{"formula": "Ag2BeSnTe4", "sg": "I-42m", "xc": "HSE06 hybrid DFT", "theoretical min. direct gap [eV]": 0.31, "theoretical electronic band gap Eg with SOC included [eV]": 0.06}